Within r²SCAN, TiRhPtZn (I-4m2) is found to have a CIELAB lightness L* of 78, a redness (a*) of 0.00, a CIELAB b* of 2 and a C* of 2.
Within r²SCAN, ScMgZn3 (Cmcm) is found to have a CIELAB lightness L* of 81, a redness (a*) of 5, a CIELAB b* of -1 and a C* of 6.
YbTl (Pm-3m) was studied in r²SCAN, where its CIELAB lightness L* equals 82, its redness (a*) equals 3, its CIELAB b* equals -3 and its C* equals 4.
Y₇Ir₂Se₂ (Imm2) was studied in r²SCAN, where its CIELAB lightness L* equals 69, its redness (a*) equals 4, its CIELAB b* equals 6 and its C* equals 7.